Simulation summary

Calculations on MgRb2Cl2Br2 (I4/mmm) with PBEsol yield a me* of 0.36 m_0. Calculations on KCO2H (Cmcm) (+2% biaxial strain parallel to (100)) with r2SCAN yield a me* of 1.80 m_0. Calculations on PbCd3S2Te2 (R3m) with HSE06 yield a me* of 0.22 m_0. Calculations on ZrAl4GeS10 (Amm2) (-1% biaxial strain parallel to (100)) with r2SCAN yield a me* of 0.93 m_0. Calculations on TcRb3O4 (I-42m) (uniaxial [100] strain of -2%) with r2SCAN yield a me* of 1.63 m_0. Calculations on Hf2CN4 (P-3m1) with LDA yield a me* of 1.16 m_0. With vdW-DF2, we obtain for HgLi2SiSe4 (I-42m) a me* of 0.14 m_0. With BEEF-vdW, we obtain for Al7P6Sb (Cm) (uniaxial [010] strain of -0.75%) (remark: doubtful) a me* of 0.34 m_0. Calculations on brownmillerite In2Ba2O5 (+0.5% biaxial strain parallel to (001)) with r2SCAN yield a me* of 0.27 m_0. Calculations on C6H6In2F2S4 (P-1) (at 1 GPa) with HSE06+D3 yield a me* of 0.67 m_0. With HSE06, we obtain for MgTaVO6 (Cm) (remark: doubtful) a me* of 2.41 m_0. Calculations on SnMg2S2Te (P3m1) with PBEsol yield a me* of 0.30 m_0.